DFT results

- gas-phase dissociative electron attachment e⁻ + BHMe2 → BHMe + CH3⁻: PBE0-D3(BJ)//ωB97X-D3(BJ) (remark: not checked against measurements) 0 K thermochemical limit for the reaction 4.43 eV
- AlN(10-10), with one F on each top Al and one H on each top N, Hf atom (bonded to 4 Cl, and to 2 F of the surface) of intact adsorbed HfCl4, surface concentration Γ = 1.08 nm⁻²: r²SCAN ΔSCF on r²SCAN+rVV10 geometries (remark: not checked against measurements; less sure for a transition metal in a compound) Hf 4f7/2 core-level shift with respect to Hf bound to 4 Cl atoms in gaseous HfCl4 -1.17 eV, initial-state part of BE(Hf 4f7/2) − BE(4f7/2 of Hf bonded to 4 Cl in HfCl4 gas) -0.23 eV, screening contribution to the Hf 4f7/2 binding energy shift with respect to Hf bound to 4 Cl atoms in gaseous HfCl4 -0.94 eV